{"formula": "gaseous YF3⁺", "case": "doublet, cation of: yttrium trifluoride", "xc": "ωB97X-D3(BJ)", "charge on the Y atom from Hirshfeld population analysis (HPA) [e]": 1.45, "lowest net atomic charge on F from Hirshfeld population analysis [e]": -0.28, "Hirshfeld charge of the most positive fluorine atom [e]": -0.08, "net Hirshfeld spin population at the Y site": -0.02, "lowest Hirshfeld spin population among the fluorine atoms": 0.00, "max. Hirshfeld spin on any one F atom": 0.51}
{"formula": "amorphous oxide of In and Ga in the atomic ratio 1:5", "case": "O atom (bonded to 3 Ga; 3.52 Å from the defect) at an O vacancy holding two H (charge +2; as one H on metal and a hydroxyl; the missing O was bonded to 3 Ga; nearest metals Ga at 2.0 Å, Ga at 2.2 Å, Ga at 2.6 Å, Ga at 3.2 Å and Ga at 3.4 Å)", "xc": "DFT (r2SCAN)", "remark": "such values missed their lab check; a learned potential made the glass", "¹⁷O NMR quadrupolar coupling parameter C_Q [MHz]": 5.35, "EFG tensor asymmetry": 0.26}
{"formula": "amorphous Ga-Zn oxide (Ga:Zn = 1:1)", "case": "O atom (bonded to 4 Zn; 3.03 Å from the defect) at interstitial H (charge -1; as H on metal; nearest metals Zn at 1.6 Å, Zn at 1.9 Å, Ga at 2.2 Å, Ga at 3.0 Å and Ga at 3.1 Å)", "xc": "HSE06 on r2SCAN geometries", "remark": "such values missed their lab check; a learned potential made the glass; usually not the lowest form at this charge", "¹⁷O NMR quadrupolar coupling parameter C_Q [MHz]": 2.27}
{"formula": "alpha-Al2O3", "sg": "R-3c, #167", "case": "substitutional lithium on the aluminum site (LiAl), charge -2, no free-carrier scattering, 1e20 defects/cm³, 300 K, relaxation-time approximation", "xc": "r2SCAN + T-matrix and Boltzmann transport", "remark": "this method missed its lab check on dopants that give free carriers; the defect's scattering is probably a little low", "frequency below which phonons carry 50% of the heat [THz]": 4.5, "phonon mean free path (MFP) at which cumulative κ reaches 50% of the total [nm]": 62}
{"formula": "alpha-quartz SiO2", "case": "substitutional phosphorus on the silicon site (PSi), charge +1, atom: O with 1 P at 1.53 Å and 1 Si at 1.67 Å, 1.5 Å from the defect", "xc": "HSE06 ΔSCF on r2SCAN geometries", "remark": "such values missed their lab check", "O 1s core-level binding energy shift from the defect-free crystal [eV]": 2.46}
{"formula": "InGaZnO4 (amorphous, quench rate = 3 K/ps)", "case": "O atom (bonded to 2 In, 1 Ga and 1 Zn at 1.87 to 2.34 Å), defect-free, quenched sample 8", "xc": "LAK on r2SCAN geometries", "remark": "such values missed their lab check; a learned potential made the glass", "¹⁷O NMR quadrupolar coupling parameter C_Q [MHz]": 2.18}
{"formula": "glassy Ga2O3", "case": "O atom (bonded to 3 Ga; 2.97 Å from the defect) at interstitial H (charge +1; as a hydroxyl; nearest metals Ga at 2.3 Å, Ga at 2.4 Å, Ga at 2.4 Å, Ga at 2.8 Å and Ga at 3.0 Å)", "xc": "LAK on r2SCAN geometries", "remark": "such values missed their lab check; a learned potential made the glass", "¹⁷O NMR quadrupolar coupling parameter C_Q [MHz]": 6.07}
{"formula": "SiBrCl2* on Si-terminated Mo3Si(110)", "xc": "optB88-vdW//rev-vdW-DF2", "remark": "the same calculation in rev-vdW-DF2 missed its lab check", "formation energy ΔEf with respect to gaseous HCl, SiH4, HBr and H2 [eV]": -3.95}
{"formula": "solid Ga2(C12H18N2O2)(Me)4 (C12H18N2O2 has SMILES CC([O-])=CC(C)=NCCN=C(C)C=C(C)[O-])", "case": "molecular crystal, space group P-1, 1 formula unit per primitive cell, hypothetical packing copied from the Al analogue", "xc": "r2SCAN+rVV10//rev-vdW-DF2", "remark": "the same calculation in rev-vdW-DF2 missed its lab check on differences between like compounds; melting and decomposition are ignored", "vapour pressure at 25 °C expressed as log₁₀(p/Pa)": -8.1, "vapour pressure at 125 °C expressed as log₁₀(p/Pa)": -1.4, "vapour pressure at 175 °C expressed as log₁₀(p/Pa)": 0.9, "vapour pressure at 225 °C expressed as log₁₀(p/Pa)": 2.6, "T_subl at p_sat = 1 Torr [K]": 482}
{"formula": "HCl adsorbed on Si-terminated tetragonal MoSi2(112) precovered with 4.8 Cl per nm²", "case": "1.24 nm² cell", "xc": "optB88-vdW//rev-vdW-DF2", "remark": "the same calculation in rev-vdW-DF2 missed its lab check on clean surfaces", "adsorption energy ΔE_ads (exothermic negative) [eV]": -0.28, "change in adsorption energy relative to the clean surface (positive = weaker binding) [eV]": 0.03}
{"formula": "gas-phase reaction MoHCl4 → MoCl3 + HCl", "xc": "CCSD(T)//PBE0-D3(BJ)", "remark": "not checked against measurements", "298 K reaction enthalpy [kJ/mol]": 30.8}
{"formula": "monoclinic HfO2", "case": "copper interstitial (Cu_i), charge +2, spin 1/2, about Ci symmetry, nucleus: Cu with 4 O at 1.90 to 1.91 Å and 2 Hf at 2.55 Å, part of the defect and with the most spin", "xc": "DD-PBE0 on HSE06 geometries", "remark": "transition-metal guests' couplings missed their lab check; the orbital term is left out, and may be large", "⁶³Cu anisotropic hyperfine constant b (A∥ = a + 2b) [MHz]": -252}